Computed values

Crystal	Functional	Remark	Result
P63/mmc CuScO2(11-20) on P-4m2 AlInP2(001) [zincblende (100)]	r²SCAN+rVV10	-	work of separation 1.88 J/m²; shortest distance across 1.73 Å; interface dipole -1.80 eV
cubic LaCd(100) on a cubic copper tantalum sulfide (100) substrate	r²SCAN+rVV10	this method failed a lab check: work of separation	work of separation 1.90 J/m²